Simulation summary

According to DD-PBE0 on HSE06 geometries, a S dopant on an O site (S(O)) in m-ZrO₂ (charge +3, spin 1/2, on the O site with 3 Zr at a mean 2.09 Å, about C1 symmetry, nucleus: Zr with 7 O at 2.02 to 2.38 Å, 3.46 Å from the atom with the most spin) (remark: this charge is never the stable one; the isotropic part is numerically unsure by about 3 MHz; the isotropic part lacks core polarization) has an isotropic ⁹¹Zr hyperfine coupling a of -5.71 MHz.